GaB5P6 (No. 8), +0.75% biaxial strain parallel to (001)
functional: DFT (PBE)
calculated band gap E_g: 0.16 eV

ScMnSi (P-62m), no spin
functional: DFT (PBE)
calculated band gap E_g: 0.00 eV